Simulation summary

crystal & space group & theory & computed bandgap [eV] \\
\hline
TiCrB$_4$ & P6/mmm & HSEsol & 0.00 \\
CdBiSeS & R3m & mBEEF & 0.00 \\